DFT results

At the r²SCAN+rVV10 level, In3Se (space group Cmmm) shows a minimum indium–selenium bond distance d_min of 2.85 angstrom.